compound & space group & case & functional & result \\
\hline
orthorhombic Ta$_2$Ge & Pnma & interstitial copper atom (Cu$_\text{i}$) & r²SCAN & binding energy E$_b$ of one inserted Cu atom -2.97 eV; effective volume of one added copper atom 15.4 Å^3; M$_{tot}$(host cell + one Cu atom) − M$_{tot}$(host cell) 0.00 μ_B \\
Nb3WSe8 & Cm & compare: mixture & LDA against the same mixture relaxed again & LDA energy relative to the mixture of competing phases 8 meV per atom \\
orthorhombic Os$_2$ThSiC & Cmcm & (112)-oriented surface & r²SCAN+rVV10 & E$_{surf}$ 2.07 J m⁻² \\
orthorhombic PbCaO$_3$ & Pnma & (100)-oriented surface & r²SCAN & E$_{surf}$ 1.15 J m⁻² \\